DFT results

With DFT-r2SCAN, we obtain for Sc2HfP2 (space group P4/mbm) a d ln M/d ln V of 2.56 and an inverse volume compressibility of 114 GPa.
Calculations on zirconium iron germanide (ZrFe$_{6}$Ge$_{6}$) (space group P6/mmm, #191) with DFT-r2SCAN yield a d ln M/d ln V of 0.81 and an inverse volume compressibility of 143 GPa.
With DFT-r2SCAN, we obtain for Sc2Fe2Al (space group Immm) a d ln M/d ln V of 1.41 and an inverse volume compressibility of 83.7 GPa.
With DFT-r2SCAN, we obtain for the Y-Sc-Pd compound YSc$_{5}$Pd$_{4}$ (space group P4/mmm, #123) a d ln M/d ln V of -1.08 and an inverse volume compressibility of 87.1 GPa.
Calculations on the Sc-Zn-Al compound Sc$_{2}$ZnAl$_{3}$ (space group R$\bar{3}$m, #166) with DFT-r2SCAN yield a d ln M/d ln V of 2.83 and an inverse volume compressibility of 93.5 GPa.
Calculations on the Y-Cu compound Y$_{3}$Cu (space group Pnma, #62) with DFT-r2SCAN yield a d ln M/d ln V of 1.88 and an inverse volume compressibility of 48.0 GPa.
With DFT-r2SCAN, we obtain for Y4PdGa3 (space group Pmm2) a d ln M/d ln V of -3.03 and an inverse volume compressibility of 73.2 GPa.
Calculations on Sc12Fe6Sn (space group Im-3) with DFT-r2SCAN yield a d ln M/d ln V of 1.22 and an inverse volume compressibility of 72.3 GPa.
Calculations on VRh3In2 (space group P4/mmm) with DFT-r2SCAN yield a d ln M/d ln V of 1.64 and an inverse volume compressibility of 183 GPa.
Calculations on V$_{5}$Ge$_{2}$Si (space group I4/mcm, #140) with DFT-r2SCAN yield a d ln M/d ln V of 11.5 and an inverse volume compressibility of 151 GPa.
Calculations on the Cr-Ni-Ag compound CrNi$_{6}$Ag (space group P4/mmm, #123) with DFT-r2SCAN yield a d ln M/d ln V of 2.18 and an inverse volume compressibility of 181 GPa.
With DFT-r2SCAN, we obtain for magnesium manganese ruthenium phosphide (MgMn$_{3}$Ru$_{3}$P$_{4}$) (space group P$\bar{6}$m2, #187) a d ln M/d ln V of 1.00 and an inverse volume compressibility of 163 GPa.
Calculations on iron selenide (Fe$_{2}$Se$_{3}$) (space group C2/m, #12) with DFT-r2SCAN yield a d ln M/d ln V of 0.60 and an inverse volume compressibility of 50.3 GPa.
With DFT-r2SCAN, we obtain for yttrium cobalt indium germanide (Y$_{4}$Co$_{2}$InGe$_{4}$) (space group C2/m, #12) a d ln M/d ln V of 1.50 and an inverse volume compressibility of 91.9 GPa.
With DFT-r2SCAN, we obtain for the Ti-Cu-Zn compound TiCu$_{3}$Zn$_{9}$ (space group C2/m, #12) a d ln M/d ln V of 7.33 and an inverse volume compressibility of 111 GPa.
With DFT-r2SCAN, we obtain for the Ti-Ta-Al compound Ti$_{4}$TaAl$_{3}$ (space group P4/mmm, #123) a d ln M/d ln V of 16.1 and an inverse volume compressibility of 124 GPa.